Computed values

Calculations on the (110) surface of HfSiO4 in I41/amd (7.0 Å film) with revPBE (remark: doubtful: it includes the strain energy of another functional's geometry) yield a surface energy of 1.10 J/m². With SevenNet-0 (machine-learned potential), we obtain for an arsenic substitutional on selenium (AsSe) in TaWS$_3$Se in No. 156 (1 in every 4 substituted) (remark: doubtful: it includes the strain energy of another functional's geometry) a substitution energy of 0.81 eV.